Simulation summary

β-NaFeO2-type LiGaSe$_{2}$, (010)-oriented surface, atoms: as cut, against: ZnSe | band alignment (HSE06, as a correction to r2SCAN) | HSE06 conduction band offset relative to ZnSe: 1.00 eV | hole barrier height Φ$_{h}$ from ZnSe (HSE06): -0.22 eV | HSE06 min(CBO, VBO) vs. ZnSe: -0.22 eV